Within DFT-r2SCAN, In2O3 (Ia-3) with I on 1.04% of the O sites (4.8×10²⁰ cm⁻³) (periodic array of neutral dopants, at the undoped r2SCAN lattice) (remark: not checked against measurements) is found to have a difference in Fermi level depth in the conduction band (with SOC minus without, undoped host, rigid bands, equal electron count) of -0.001 eV.
Within r²SCAN molecular dynamics, one impact of a neutral 5 eV F atom on dimerized Si(100) (2×1) with a single F chemisorbed on every dimer atom (incident along the surface normal, on a trajectory passing 1.31 Å from the Si atom 2.5 Å below the top and 0.63 Å from the Si atom 3.9 Å below the top, substrate at 0 K, depth measured down from the topmost host atom, negative above it) (remark: one trajectory, not a mean) is found to have a projectile depth position (t = 50.8 fs) of 0.31 Å, a projectile depth position (t = 58.3 fs) of 0.93 Å, a projectile depth position (t = 68.8 fs) of 1.73 Å, a projectile depth position (t = 87.8 fs) of 2.61 Å, a projectile depth position (t = 175.2 fs) of 3.54 Å and a projectile depth position (t = 259.2 fs) of 3.44 Å.
Within RPBE on rescaled r²SCAN geometries, an unsupported 1.19-nm-thick nanosheet with (111) faces, made of metallic silver (space group Fm-3m, no. 225) (5 atomic layers thick, top surface covered by an ordered nitrogen overlayer at 6.9 atoms nm⁻²) (remark: this method missed its lab check on elements' work functions) is found to have a (Φ_top + Φ_bottom)/2 of 5.11 eV.
In on P's site in zinc-blende InP (space group F-43m) (net spin 0 μB at charge +4 and 1 μB at charge +3) was studied in DFT-r2SCAN (remark: one charge is never the lowest (negative U); one charge would lose its carrier to a band; from an extrapolated curve; such values missed their lab check), where its Franck–Condon energy EFC in final charge state +4, from the ground-state geometry of initial charge state +3 equals 0.56 eV.
An Ir substitutional on Al (Ir(Al)) in alpha-aluminium oxide (space group R-3c, no. 167) (charge +2, spin 1, about C1 symmetry, nucleus: Al with 6 O at 1.81 to 2.04 Å, 2.89 Å from the atom with the most spin) was studied in r²SCAN on HSE06 geometries, where its ²⁷Al CQ equals -3.40 MHz and its integrated spin magnetization in the atom's Voronoi volume equals 0.005 electrons.
the gas-phase protolysis PtH2(MeCp)(CH3) + H2 → PtH3(MeCp) + CH4 was studied in ωB97X-D3(BJ), where its length of the first reactant's platinum–carbon bond undergoing reaction equals 2.06 Å, its Mayer bond order of the reacting Pt-C bond in the first reactant equals 0.91, its net charge on the Pt atom in reactant 1 by Hirshfeld partitioning equals 0.34 e, its length of the reacting H–H bond in the second reactant equals 0.76 Å and its MBO of the reacting H–H bond in reactant 2 equals 1.00.
The N–B complex (Nᵢ–B(Ga)) in alpha-gallium mononitride (charge +3, Cs symmetry, local vibrational mode: the highest of 13, shared by the defect's N and B) was studied in DFT-r2SCAN, where its fractional contribution of the defect's nitrogen atom to the kinetic energy of the mode equals 0.61, its fractional contribution of the defect's boron atom to the kinetic energy of the mode equals 0.23, its fractional contribution to the mode kinetic energy from the greater contributor of 2 nitrogen atoms 1.32 Å from the defect's nitrogen equals 0.08, its E_kin(atom)/E_kin(mode) for N at 1.32 Å from the defect N (smaller ratio of 2 such atoms) equals 0.08 and its angle of the mode eigenvector to the crystallographic c axis at the defect's nitrogen atom equals 54 degrees.
gaseous MoF4(NH2) (name: amidotetrafluoromolybdenum) was studied in binary-encounter-Bethe (BEB) theory on G0W0 levels//ωB97X-D3(BJ) (remark: not checked against measurements), where its σ_max (total electron-impact ionization) equals 11.7 Å² and its energy of the electron-impact ionisation cross-section maximum equals 106 eV.
The vacancy–In complex (Vac(O)–In(Zn)) in B4 zinc monoxide (total spin moment of 1 μB in the +2 charge state and 0 μB in the +1 charge state) was studied in r²SCAN + one-dimensional multiphonon theory with HSE06 coupling (remark: one charge is never the lowest (negative U); the pair isn't bound at some charges; one charge would lose its carrier to a band; other routes probably dominate; such values missed their lab check badly, and real capture can be far faster), where its σn (direct multiphonon, 300 K, q = +2) equals 1.6e-14 cm².
Within r²SCAN ΔSCF on r²SCAN+rVV10 geometries, an N atom (bonded to 2 C and Si, and to Hf of the surface) of intact adsorbed SiH2(NMe2)2 on hydroxylated monoclinic HfO2(-111), with 2.3 terminal OH and 2.3 bridging OH per nm² (coverage 0.76 per nm²) (remark: its lab check passed, but had no case like this; a bond of the surface opens) is found to have an EB(N 1s) (adsorbate-free surface E_vac = 0, calibrated to one experimental line) of 403.80 eV.
Within RPBE, boron monophosphide (space group F-43m, no. 216) (under uniaxial tension along [100], all other stress components relaxed) (remark: past the first instability in r2SCAN) is found to have a true stress at 30% elongation of 64.2 GPa, a true stress at 32.5% elongation of 65.1 GPa, a true stress at 35% elongation of 65.4 GPa, a true stress at 37.5% elongation of 64.7 GPa and a true stress at 40% elongation of 63.2 GPa.
An O atom (neighbours Ga at 1.87 Å (which has 5 O), In at 2.15 Å (6 O), Ga at 2.17 Å (5 O), In at 2.23 Å (5 O); 2.48 Å from the defect) at interstitial H (charge -1; as H on metal; nearest metals In at 1.8 Å, In at 2.0 Å, Ga at 2.7 Å, Ga at 2.9 Å and Ga at 3.0 Å) in amorphous In-Ga mixed oxide with a molar In-to-Ga ratio of 1:2 was studied in HSE06 on r²SCAN geometries (remark: such values missed their lab check; a learned potential made the glass; usually not the lowest form at this charge), where its ¹⁷O quadrupolar coupling constant C_Q equals -2.54 MHz and its η (EFG) equals 0.33.
Within optB88-vdW//rev-vdW-DF2, dissociation of adsorbed CH₃N into CH₃* and N* on Al-terminated ZrAl₃(110) (D0₂₃ structure) (remark: the same calculation in rev-vdW-DF2 missed its lab check) is found to have an activation energy (Ea) relative to the adsorbed reactant state of 1.63 eV.
Within HISS, W on Hf's site next to interstitial H in HfZrO4 (space group Pc) (net spin 2 μB at charge +1 and 1 μB at charge 0, in a metastable form at charge +1) (remark: a lower electronic state was found; such values missed their lab check) is found to have a vertical photoionization energy for electron emission from charge state 0 of 5.65 eV.
Within DFT-r2SCAN, an O atom (bonded to 2 In and 1 Ga; 3.96 Å from the defect) at interstitial H (charge -1; as H on metal; nearest metals Ga at 1.5 Å, Ga at 2.7 Å, Ga at 2.8 Å, Ga at 2.9 Å and Ga at 3.1 Å) in amorphous In-Ga mixed oxide with a molar In-to-Ga ratio of 1:5 (remark: not checked against measurements; a learned potential made the glass; usually not the lowest form at this charge; without the cell's charged background, about 0.2 eV higher per unit of positive charge; with the core hole its sign may differ) is found to have an initial-state O 1s core-level shift (CLS) from the mean O binding energy in the defect-free film of -0.20 eV and an initial-state oxygen 1s core-electron binding energy minus that of the same atom without the defect of 0.07 eV.
Iᵢ migration in intermetallic OsAl (space group Pm-3m, no. 221) (resting state: I_Al + kicked-out Al) was studied in PBEsol on rescaled r²SCAN geometries (remark: not checked against measurements; the lowest interstitial has a host atom off its site, which may take a high barrier to reach; the small cell strains the interstitial, raising its energy; the small cell strains the saddle, raising its energy; reaching this path from the most stable site may cost more), where its activation barrier for 3D migration neglecting zero-point vibrational energy equals 1.22 eV and its 3D diffusion barrier with r2SCAN zero-point correction equals 1.21 eV.